S on O's site in beta-Ga2O3 (space group C2/m) (charge +1, spin 1/2, on the O site with 3 Ga at a mean 1.91 Å, about C1 symmetry, nucleus: S with 3 Ga at 2.22 to 2.46 Å and 1 O at 2.54 Å, part of the defect and with the most spin) was studied in r2SCAN on HSE06 geometries (remark: this charge is never the stable one; the isotropic part lacks core polarization), where its isotropic ³³S hyperfine constant equals 85.9 MHz and its dipolar part T of the ³³S hyperfine tensor (A∥ = A_iso + 2T) equals 54.2 MHz.
Within DD-PBE0 on HSE06 geometries, W at a substitutional site in silicon (charge state -1, S = 1/2, approximately D2d symmetry) is found to have a spin population summed over all Si atoms of 0.18 electrons and a spin population summed over all W atoms of 0.81 electrons.
Interstitial C in B-tantalum pentoxide (μi = μi(pure element) for every species) was studied in HSE06 (remark: a lower state may be missing; not checked against measurements), where its formation energy with the Fermi level at midgap equals 0.23 eV.
Within PBEsol, tetragonal (P42/nmc) HfO2 with Ca on 6.25% of the cation sites and compensating vacancies on 3.12% of the O sites (clamped to the polar phase's (111) plane at -2% biaxial strain, in its own lowest orientation, one quasi-random Hf30Ca2O62 cell) (remark: the same calculation in r2SCAN+rVV10 missed its lab check; the tetragonal cell is distorted, and is tetragonal only on average) is found to have a ΔE relative to the polar Pca2_1 film of -37.8 meV per formula unit.
Within r2SCAN+rVV10, the band of the symmetric C-H stretch of CH3 bonded to Si (one mode per cell) at the reacting site after the step SiMe3* → SiMe2* + Me* (earlier: SiMe3(NMe2) dissociates at its bond to NMe2) on bare Ru(0001) (1.0 nm² cell) (remark: the product may have lower forms) is found to have a d_avg of the bonds involved in the stretching mode of 1.095 angstrom and a Cartesian spring constant between the bonded atoms along the internuclear axis of 29.9 eV/Å².
The recoil ejection of O from the surface of reconstructed clean m-ZrO2(001) surface (O atom 1.62 Å below the topmost atom, with 3 O-Zr bonds to the surface, recoil along the outward surface normal, 1.07 nm² cell, 0 K) was studied in r2SCAN molecular dynamics (remark: not checked against measurements), where its recoil ejection threshold equals 12.1 eV and its ratio of the recoil energy threshold to the removal energy with atoms held fixed equals 1.26.
Within r2SCAN+rVV10//rev-vdW-DF2, the reaction AlCl3* → AlCl2* + Cl* on Al-terminated θ-CuAl2(001) precovered with 2.2 hfac per nm² (1.83 nm² cell, hfac: hexafluoroacetylacetonate) (remark: the same calculation in rev-vdW-DF2 missed its lab check on clean surfaces' barriers; the surface itself rearranges; counts from the reactant's rearranged layer; the search may have missed a lower arrangement of the layer) is found to have a transition-state energy relative to the gas-phase reactant of -0.91 eV.
Within B3LYP-D4/C-PCM, the first intermediate in the aqueous cleavage of the Si-H bond of SiH(NH2)2-H (a cluster model of hydrogen-rich nitride or polysilazane) by HF2⁻ (3 further explicit waters, etchant at 1 mol/L, associative path; at this point: adduct) is found to have a silicon–hydrogen separation along the bond to the leaving group of 1.486 angstrom, a Si–F distance to the incoming group of 1.731 angstrom and an entering group–reaction centre–leaving group bond angle of 92 deg.
Within LAK on r2SCAN geometries, a Zn atom (bonded to 4 O; 3.81 Å from the defect) at interstitial H (charge -1; as H on metal; nearest metals Zn at 1.6 Å, Zn at 1.7 Å, In at 3.1 Å, In at 3.4 Å and Zn at 3.4 Å) in amorphous In-Ga-Zn oxide (In:Ga:Zn = 5:1:6) (remark: such values missed their lab check; a learned potential made the glass; usually not the lowest form at this charge; includes a lasting rearrangement of the glass) is found to have a C_Q(⁶⁷Zn) of -27.5 MHz.
Within HSE06, a Pt-for-Hf substitution in HZO (space group Pc, No. 7) (polar orthorhombic phase, Hf and Zr in alternate (001) planes, charge -1, spin 1/2, about C1 symmetry, nucleus: Zr with 7 O at 2.03 to 2.28 Å, 3.22 Å from the atom with the most spin) (remark: hardly checked against measurements for such a metal; the isotropic part is numerically unsure by about 3 MHz; the isotropic part lacks core polarization) is found to have an isotropic ⁹¹Zr HFCC of 3.54 MHz.
A C atom (bonded to H and 2 C, and to Ir of the surface; one of 5 alike) of intact adsorbed aniline on bare Ir(111) (coverage 0.98 per nm²) was studied in r2SCAN ΔSCF on r2SCAN+rVV10 geometries (remark: not checked against measurements), where its core-level C 1s binding-energy shift (relative to C bonded to H and 2 C in gaseous aniline, a mean over 5 such atoms, after adding the adsorbate-free surface's work function) equals 0.04 eV, its initial-state part of the C 1s shift (relative to C bonded to H and 2 C in gaseous aniline, a mean over 5 such atoms, after adding the adsorbate-free surface's work function) equals 2.74 eV and its final-state (screening) part of the C 1s shift (relative to C bonded to H and 2 C in gaseous aniline, a mean over 5 such atoms, after adding the adsorbate-free surface's work function) equals -2.70 eV.
Within PBEsol on r2SCAN geometries, Pt on Ti's site in amorphous Ru50Ti50 (mean over sites) (remark: the same calculation in r2SCAN missed its lab check; a learned potential made the glass; only 1 site gave a value; sites were chosen for an easy hop of the host's atom) is found to have a ΔEa vs Ti self-diffusion, vacancy hop (barrier difference − binding) of 0.16 eV.
A N–H defect pair (N_O–H_i) in theta-alumina (charge +1, spin 1/2, on the O site with 3 Al at a mean 1.79 Å, about C1 symmetry, nucleus: O with 3 Al at 1.75 to 1.88 Å, 2.84 Å from the atom with the most spin) was studied in HSE06 (remark: this charge is never the stable one), where its isotropic hyperfine interaction with the oxygen-17 nucleus equals -2.28 MHz, its anisotropic part b of the ¹⁷O hyperfine interaction (A∥ = a_iso + 2b) equals -2.40 MHz, its eQV_zz/h at the ¹⁷O nucleus equals 3.00 MHz, its η_EFG equals 0.14, its net spin within the atom's Voronoi cell equals 0.012 electrons and its net p-electron spin within the atom's projector augmented-wave sphere equals 0.010 electrons.
an O3≡Si• dangling bond near the SiO2/Si0.75Ge0.25(110) interface, with the Si0.75Ge0.25 pseudomorphically strained to Si (4.3 Å into the amorphous SiO2 from interface 2, total charge 0, reaction: Si-H + HF → Si-F + H2) was studied in r2SCAN+rVV10 (remark: one path at one site in one model; the products have a lower arrangement; not checked against measurements), where its final-state energy relative to the isolated neutral passivated site and gas-phase HF equals -1.36 eV.
Within r2SCAN, an excess Mo atom in non-crystalline GeS2 (net charge +4, mean of per-cell minimum-energy sites) (remark: a learned potential made the glass; the guest binds to a flaw of the glass in some cells) is found to have a Bader charge of Mo of 1.54 e and a total magnetic moment of 0.0 μB.
Interstitial Mn in Al1 Ga1 Sb2 (space group P-4m2, No. 115) (atomically ordered alloy, growth limit most favourable to defect formation, manganese chemical potential of -0.45 eV measured from the element) was studied in r2SCAN+rVV10 with HSE06 band edges (remark: a lower state may be missing; not checked against measurements), where its charge-state +2 formation energy (EF at the VB maximum) equals 0.87 eV, its charge-state +1 formation energy (EF at the VB maximum) equals 1.37 eV, its charge-state -1 formation energy (EF at the VB maximum) equals 4.00 eV, its charge-state -2 formation energy (EF at the VB maximum) equals 5.55 eV and its formation energy with the Fermi level at midgap equals 1.92 eV.
Within r2SCAN, hafnium carbide (space group Fm-3m, No. 225) (tensile axis ∥ [111], all other σij = 0) is found to have a bond distance r_Hf–C (bond with the largest elongation, ε_tensile = 12.5%) of 2.395 angstrom and a bond distance r_Hf–C (bond with the largest elongation, ε_tensile = 15%) of 2.412 angstrom.
Within LAK on r2SCAN geometries, an O atom (bonded to 3 Ga at 1.83 to 1.97 Å) in amorphous Ga-Zn-O with Ga:Zn = 5:1 (sample 7, generated by quenching, no defect introduced) (remark: such values missed their lab check; a learned potential made the glass) is found to have an oxygen-17 quadrupolar coupling C_Q of 4.94 MHz.
Within r2SCAN + T-matrix, a N-for-P substitution in zinc-blende aluminum phosphide (charge state q = 0) (remark: not checked against measurements) is found to have a lowest resonance frequency of phonon scattering from scattering phase shifts, sharp and broad resonances alike of 6.6 THz.
Ni(CH2CHCH2)2 adsorbate on Ni2Al3(10-11), Al-terminated was studied in detailed balance with unit sticking on r2SCAN+rVV10//rev-vdW-DF2 (remark: the same calculation in rev-vdW-DF2 missed its lab check on binding energies; some starts fell apart, so it may be short-lived), where its log10 of the thermal desorption rate constant k_des in s⁻¹ at 200 °C equals -19.3, its log10 of the thermal desorption rate constant k_des in s⁻¹ at 300 °C equals -13.0 and its log10 of the thermal desorption rate constant k_des in s⁻¹ at 400 °C equals -8.6.
oxygen vacancy near the interface of (1-100)-oriented GaN with SiO2 (in the amorphous SiO2, 0.7 Å away from interface 1) was studied in HISS (remark: one site in one model; the same calculation in HSE06 missed its lab check), where its +2/+1 trap level above the GaN valence band edge equals 0.51 eV and its +1/0 trap level above the GaN valence band edge equals 1.60 eV.
layered hexagonal (held flat) Zn0.67Mg0.33O with Ce on 2.08% of the cation sites and compensating vacancies on 2.08% of the cation sites (stress-free, one quasi-random Zn30Mg16CeO48 cell) was studied in PBEsol (remark: not checked against measurements), where its energy relative to the wurtzite phase equals 53.2 meV per formula unit.
Dissolved W in MoC (space group P-6m2) (rich limits set by the pure elements or spontaneous vacancies, ignoring other compounds) was studied in RPBE on r2SCAN geometries (remark: not checked against measurements), where its equilibrium interstitial diffusion activation energy Q in the Mo-rich limit, measured from its lowest-energy site equals 12.26 eV and its equilibrium interstitial diffusion activation energy Q in the C-rich limit, measured from its lowest-energy site equals 12.63 eV.
Cl_Se-doped wurtzite CdSe (P63mc, 1.39% of Se sites, 2.4×10²⁰ cm⁻³) (periodically repeated neutral impurity, at the pure host's r2SCAN+rVV10 lattice constants, SOC not included) was studied in TASK on r2SCAN geometries (remark: the same calculation in HSE06 missed its lab check), where its calculated host band gap change from the same number of free electrons alone (jellium countercharge, no dopant atoms) equals -0.020 eV, its blue shift of the absorption edge of the undoped host at the same electron concentration in jellium equals 0.759 eV, its m*e,opt of the undoped host at matched carrier density with jellium compensation equals 0.274 m_e and its intraband plasma frequency of the pure host at equal electron doping with a homogeneous neutralizing background equals 1.11 eV.
an O vacancy near the SiO2/Al0.25Ga0.75N interface, polar faces of Al0.25Ga0.75N (3.0 Å into the amorphous SiO2 from interface 1, the metal face, (0001), of Al0.25Ga0.75N against SiO2, total charge 0, reaction: Si-Si + a free H atom → Si• + H-Si, or a bridge of H) was studied in RPBE (remark: one path at one site in one model; not checked against measurements), where its ΔEIS vs. the neutral site and an isolated H atom equals 0.16 eV, its TS energy vs. the neutral site alone plus a free H atom equals 0.43 eV and its ΔEFS vs. the neutral site and an isolated H atom equals -0.53 eV.
Within PBE0-D3(BJ)/SMD//B3LYP-D4, the oxidation of the Si–Ge bond in the SiGe cluster model SiH2(GeH3)-GeH3 by Cl2 in aqueous solution (oxidation by a one-step mechanism, 1 mol dm⁻³ etchant, 3 explicit water molecules added) (remark: this method missed its lab check; ωB97M-V's barriers for Ge and SiGe are far above those from measured etch rates) is found to have a Gibbs free energy barrier at 25 °C (largest rise from the reactants or any preceding minimum) of 77.9 kJ/mol and a log10 of the Eyring rate constant per bond (s⁻¹) at 25 °C and 1 M etchant of -0.9.
Si on C's site next to Si on C's site in 4H-SiC (space group P63mc) (4H polytype, charge +1, Cs symmetry, local vibrational mode: the highest of 3, in a phonon gap) was studied in r2SCAN (remark: its lab check passed, but had no case like this), where its harmonic vibrational frequency shift on substituting ³⁰Si for the defect's ²⁸Si equals -3.8 cm⁻¹.
Within LAK on r2SCAN geometries, a Zn atom (bonded to 5 O at 1.95 to 2.34 Å) in amorphous InGaZnO_x (In/Ga/Zn molar ratio 3/1/1) (sample 6, generated by quenching, no defect introduced) (remark: such values missed their lab check; a learned potential made the glass) is found to have a C_Q(⁶⁷Zn) of 22.3 MHz.
Within r2SCAN-D4//ωB97X-D3(BJ), the homogeneous gas-phase protolytic reaction between SiBr(NH2)3 and NH3 producing Si(NH2)4 and HBr is found to have a reaction enthalpy ΔHr (298 K) of 36.2 kJ/mol.
Within r2SCAN+rVV10//rev-vdW-DF2, RuH2(PF3)4* → RuH2(PF3)3* + PF3* on Al-terminated RuAl(100) with 4.3 C2H5 nm⁻² preadsorbed (1.61 nm² of surface per periodic cell) (remark: the same calculation in rev-vdW-DF2 missed its lab check on clean surfaces' barriers; the barrier may be too high, as the path starts above the reactants' lowest state; the clean surface's value is doubtful) is found to have a difference in gas-referenced transition-state energy between the covered and clean surfaces (covered − clean) of 1.21 eV.
Within r2SCAN-D4/SMD//B3LYP-D4, the aqueous cleavage of the Ge-Ge bond of GeH2(OH)-GeH3 (a cluster model of germanium) by water (helped by H3PO4) (3 further explicit waters, etchant at 1 mol/L, direct path with no adduct) (remark: this method missed its lab check) is found to have a reactant-complex free energy at 25 °C, referenced to the free reactants of 8.7 kJ/mol, a first-step activation free energy measured from the separated reactants (Ge–O formation with Ge–Ge scission and H transfer, 25 °C) of 145.4 kJ/mol, a free energy at 25 °C of the bond-cleaved intermediate with a new group on the centre, relative to the isolated reactants of 121.3 kJ/mol, a ΔG(separated reactants → TS2) at 25 °C (H transfer) of 122.1 kJ/mol and a ΔG(separated reactants → product complex) at 25 °C of 13.7 kJ/mol.
A Ga atom (bonded to 4 O; 3.00 Å from the defect) at an O vacancy (charge 0; the missing O was bonded to 1 In and 2 Ga; nearest metals In at 1.8 Å, Ga at 1.8 Å, Ga at 2.7 Å, Ga at 3.0 Å and In at 3.6 Å) in amorphous In-Ga-O with In:Ga = 2:1 was studied in LAK on r2SCAN geometries (remark: such values missed their lab check; a learned potential made the glass; the structure isn't a minimum in HSE06; it may ionize in a larger cell), where its ⁷¹Ga quadrupole coupling constant (C_Q) equals 24.8 MHz.